First-principles data

gaseous RhClBr2, name: dibromochlororhodium by ωB97X-D3(BJ) (remark: a ground state's spin is unsure) => zero-point energy EZP 0.081 eV
gaseous AuS⁺, triplet, cation of: gold monosulfide by ωB97X-D3(BJ) => zero-point energy EZP 0.023 eV, harmonic vibrational wavenumber 369 1/cm